ωB97M-V//r2SCAN+rVV10 predicts that the reaction O-Co(MeCp)* + H2O → O-Co(OH)* + MeCpH (co-reactant's ligand exchange; following O-H* + Co(MeCp)2 → O-Co(MeCp)* + MeCpH; the grafted Co is bonded to one O and one OH of the surface) on α-cristobalite SiO2(101) with 4.9 Q3 silanols (single Si-OH) per nm² (A = 1.63 nm² per surface cell) (remark: not checked against measurements; the reference surface relaxed to a lower form) has an adsorption energy before reaction (negative if bound) of -0.50 eV, a reaction energy (from the separated reactants to the separated products) of 0.71 eV, a reaction energy (from the separated reactants to the separated products, at the best site found) of 0.68 eV, a reaction energy (from the separated reactants to the adsorbed products, before desorption) of -0.40 eV and a desorption energy of the gaseous product of 1.11 eV.
HSE06-D3(BJ)//r2SCAN+rVV10 with a ωB97M-V cluster correction predicts that the etch step (*Ge)(*GeH)2Ge(OCH3) + HF(g) → (*Ge)(*GeH)GeF(OCH3) + *GeH2 (HF breaking the Ge-Ge chain bond) on hydrogen-terminated germanium (110) with one Ge-H bond per top-layer atom (simulation cell of 1.36 nm²) (remark: not checked against measurements) has an adsorption energy before reaction (negative if bound) of -0.43 eV and a reaction energy (from the separated reactants to the product) of 0.58 eV.
ωB97M-V//r2SCAN+rVV10 gives the etch step (*N)2Si(OH)2 + H3PO4(g) → (*N)Si(OH)2(OPO(OH)2)···*NH (H3PO4 adding across the Si-N back bond; once the site has reacted with 1 H2O; the site also has a dative bond to *NH2) on (0001) surface of β-Si3N4 with 6.0 NH2 nm⁻² and 6.0 NH nm⁻² (surface area of 1.50 nm² per cell) (remark: not checked against measurements; a proton is already shared or passed in the adsorbed state) an adsorption energy before reaction (negative if bound) of -1.46 eV.
r2SCAN+rVV10 gives the etch step (*Si)2(*SiBr)SiBr + H2O(g) → (*Si)2SiBr(OH) + *SiHBr (H2O breaking the Si-Si dimer bond) on (2×1)-reconstructed Si(100) surface with each dimer atom capped by a single Br (simulation cell of 1.18 nm²) (remark: not checked against measurements) an adsorption energy before reaction (negative if bound) of -0.31 eV.